According to LDA, Al2ScSi2 (P-3m1) has a volume of 17.8 A^3/atom. At the PBEsol level, Ba2CaSe4Sr (P2/m) shows an ε_s of 13.2. According to PBEsol, Ag2Rb2Se4Ti (C222) has an E_f of -0.92 eV atom⁻¹. At the r2SCAN0 level, SeTe2 (R3m) ((0001) in-plane biaxial strain of -3%, no out-of-plane cell relaxation) shows a theoretical bandgap energy of 1.23 eV. According to PET-OMat-S (machine-learned potential), HfInIr2 (P4/mmm) has a bulk elastic modulus of 197 GPa. According to HISS, Cd3InLa6 (Pmm2) (keeping the La6Tl3In lattice) (remark: doubtful: it relaxed to a cell whose proportions differ from the given one's by over 8%) has a density of states within about 0.2 eV of the Fermi energy of 0.956 states/eV per atom. According to PBEsol, TiWZn4 (F-43m) has a volume of 13.8 A^3/atom. According to PET-OMat-S (machine-learned potential), B2Ir2LaN2Y (P4mm) has a stiffness matrix element C44 of 85.80 GPa, a VRH Poisson's ratio of 0.304, a polycrystalline P-wave velocity of 5.611 km s⁻¹, a polycrystalline transverse sound velocity of 2.976 km s⁻¹ and a θ_D from elastic constants of 413.3 K. At the r²SCAN level, HfTaN2 (P63/mmc) (remark: doubtful) shows a density of states within about 0.2 eV of the Fermi energy of 0.436 states/eV per atom. According to optB88-vdW, HfIr (P4/mmm) has a wavenumber of the lowest-lying optical phonon at the Brillouin zone centre (negative if imaginary) of 122.3 cm-1. According to PBEsol, LiS2Tl (P-4m2) has a volume of 23.1 A^3/atom. At the r²SCAN level, La2TaNb3Ru4 (C222) shows a volume of 20.9 A^3/atom. At the r²SCAN level, Hf2ZnN (R-3m) (+2.4% biaxial strain in the (0001) plane, other dimensions held) shows a density of states within about 0.2 eV of the Fermi energy of 0.342 states/eV per atom, a strain energy of 19.62 meV per atom and an average in-plane stress (tensile positive) of 8.131 GPa. At the mBEEF level, Cu2FeGaTe4 (I-4) shows a density of states within about 0.2 eV of the Fermi energy of 0.447 states/eV per atom, a spin polarisation of the electronic states near the Fermi level of 16.84 % and a maximum spin magnetic moment on a single atom of 3.155 μ_B. According to PBEsol, As2K3Na6P (Immm) ((010) in-plane biaxial strain of +1.5%) has a theoretical bandgap energy of 0.56 eV. According to r²SCAN, ordered CdS0.4Se0.6 (I-4m2) has an E_f of -0.78 eV atom⁻¹. According to optB86b-vdW, Bi2K2Pb (Ibam) (remark: doubtful: it includes the strain energy of another functional's geometry) has an E_f of -0.19 eV atom⁻¹. According to PET-OMat-S (machine-learned potential), CuInPt2 (I4/mmm) has a wavenumber of the lowest-lying optical phonon at the Brillouin zone centre (negative if imaginary) of 88.73 cm-1. At the N12 level, CaIrZn (Imma) shows an E_f of -0.34 eV atom⁻¹. At the MACE-MPA-0 (machine-learned potential) level, SrMgTiPt2 (I-4m2) shows a wavenumber of the lowest-lying optical phonon at the Brillouin zone centre (negative if imaginary) of 85.24 cm-1. According to rigid-ion Morse (force field), ordered Mg0.75Zn0.25O (P4/mmm) (under uniaxial strain of -3% in the [100] direction) has a strain energy of 7.442 meV per atom and a uniaxial stress (+ tensile, − compressive) of -8.625 GPa. At the PBEsol level, Ta3W2 (I4/mmm) shows a volume of 16.7 A^3/atom. According to PBEsol, CSbTi6 (R-3) has a volume of 15.8 A^3/atom. According to r²SCAN, Au6LiPd (I4/mmm) has a density of states within about 0.2 eV of the Fermi energy of 0.301 states/eV per atom.